Simulation summary

At the r²SCAN level, monoclinic LaC2BrO6 (C2/c) shows a VB1–VB2 splitting of 0.00 eV.
At the r²SCAN level, trigonal BeBaO2 (P3121) shows a VB1–VB2 splitting of 0.02 eV.
At the r²SCAN level, CsKCrO4 (P21/m) shows a VB1–VB2 splitting of 0.00 eV.
According to r²SCAN+rVV10, orthorhombic SnGe3Te4 (Pmn21) has a VB1–VB2 splitting of 0.00 eV.